Within r2SCAN meta-GGA, LaCdAl2 (space group Cmcm, orthorhombic) is found to have a density of 5.28 g/cm³, a cohesive energy of 3.50 eV/atom and a states at Fermi level of 0.35 per eV per atom.